Calculated properties

At the DD-PBE0 on HSE06 geometries level, V(Si) in α-quartz silicon dioxide (space group P3₂21) (charge -1, spin 1/2, about C1 symmetry, nucleus: O with 1 O at 1.44 Å and 1 Si at 1.64 Å, 2.62 Å from the atom with the most spin) (remark: this charge is never the stable one) shows an isotropic ¹⁷O hyperfine coupling a of -15.4 MHz, an axial ¹⁷O hyperfine coupling b (A∥ = a + 2b) of -4.65 MHz, a quadrupole coupling eQVzz/h of ¹⁷O of -16.4 MHz and a net spin on the atom (in its Voronoi cell) of 0.024 electrons.
At the PBEsol on HSE06 geometries level, Moᵢ in monoclinic hafnia (charge +3, spin 1/2, about C1 symmetry, nucleus: O with 1 Mo at 2.03 Å and 3 Hf at 2.14 to 2.22 Å, 2.03 Å from the atom with the most spin) shows an isotropic ¹⁷O hyperfine coupling a of -0.14 MHz, an axial ¹⁷O hyperfine coupling b (A∥ = a + 2b) of -5.33 MHz, a quadrupole coupling eQVzz/h of ¹⁷O of -2.29 MHz and a net spin on the atom (in its Voronoi cell) of 0.040 electrons.